First-principles data

## AlNbO4 (aluminum orthoniobate) (space group Cmmm), (010) plane strained biaxially by +2.4%, remaining dimensions unchanged
GW (G0W0@PBE) results
calculated direct gap E_g,dir: 2.855 eV